Simulation summary

formula & symmetry & system & theory & remark & result \\
\hline
Cd5S2Se3 & R3m & +0.5% biaxial strain in the (0001) plane & r²SCANh & - & calculated bandgap energy 1.60 eV \\
1T-TiSe₂ & - & under uniaxial strain of -1.2% in the [1-100] direction & HSE06+D3(BJ) & - & average DOS within approximately ±0.2 eV of the Fermi level 0.119 states/eV per atom \\
Cu1 Ga1 Mg2 S4 & I-42m & - & DFT-PBEsol & - & single-crystal elastic constant C13 59.94 GPa; single-crystal elastic constant C33 95.60 GPa; single-crystal elastic constant C44 30.46 GPa; VRH Poisson's ratio 0.347; longitudinal wave velocity of the polycrystalline aggregate 5.689 km/s; transverse elastic wave velocity in the polycrystal 2.755 km/s \\
Hg1 Mg1 O3 Zn1 & P2/m & under uniaxial strain of +2% in the [001] direction & DFT-PBEsol & - & E(ε) − E(0) 1.405 meV atom⁻¹; σ (uniaxial, tension positive) 2.210 GPa \\
Au1 Hf1 & P4/nmm & - & DFT (r2SCAN) & - & average DOS within approximately ±0.2 eV of the Fermi level 0.458 states/eV per atom; average Fermi velocity 5.312 10⁵ m/s \\
AlGaTe3 & Cc & - & DFT-PBEsol & - & longitudinal wave velocity of the polycrystalline aggregate 3.102 km/s; transverse elastic wave velocity in the polycrystal 1.819 km/s; Debye characteristic temperature from elastic data 191.2 K \\
Ta4CO & C2/m & on the lattice of Ta4CN & DFT (r2SCAN) & without LO-TO splitting & ω_max(Γ) 659 cm^-1 \\
Al4 P4 S1 Zn1 & R3m & - & DD-PBE0 & - & calculated bandgap energy 2.41 eV \\
Na1 S1 Se2 Tl1 & Cm & - & DFT (LDA) & doubtful: it includes the strain energy of another functional's geometry & excess enthalpy over a mechanical mixture of Cm NaTlS₃ and Cm NaTlSe₃ 32.34 meV atom⁻¹ \\
P1 Zn2 Zr6 & P-62m & - & hybrid DFT (HSE06) & - & average DOS within approximately ±0.2 eV of the Fermi level 0.764 states/eV per atom \\
ordered Hg₀.₂₅Zn₀.₇₅Se₀.₅Te₀.₅ & P3m1 & - & DFT-PBEsol & - & single-crystal elastic constant C44 17.19 GPa; VRH Poisson's ratio 0.327; longitudinal wave velocity of the polycrystalline aggregate 3.524 km/s; transverse elastic wave velocity in the polycrystal 1.786 km/s; Debye characteristic temperature from elastic data 199.6 K \\
Ca2GeSiN4 & I-4 & - & MACE-MPA-0+D3(BJ) (machine-learned potential) & - & frequency of the lowest Γ-point optical mode (negative values denote imaginary frequencies) 145.7 cm^-1 \\